We ran r²SCAN on r²SCAN+rVV10 geometries on intact adsorbed Hf(NEtMe)4 on amorphous SiO2 surface at a coverage of 4.1 OH per nm² (adsorbed at a surface density of 0.69 × 10¹⁴ per cm²) (remark: one small patch, and a learned potential made the glass; the surface is metastable, as it has a lower form; at best metastable, as a reacted form is lower) and found that its change in vacuum level on adsorption (after minus before) is -0.65 eV. We ran HSE06 on r²SCAN geometries on an O atom (bonded to 2 Ga and 1 Zn; 3.84 Å from the defect) at interstitial H (charge -1; as a hydroxyl; nearest metals Ga at 2.4 Å, In at 2.7 Å, In at 2.8 Å, Ga at 3.1 Å and Zn at 3.4 Å) in amorphous phase of In-Ga-Zn-O with 1:3:2 cation stoichiometry (remark: such values missed their lab check; a learned potential made the glass; metals trap two of the electrons, and in HSE06 such forms are almost never as stable as charge +1) and found that its ¹⁷O quadrupolar coupling constant C_Q is 5.93 MHz.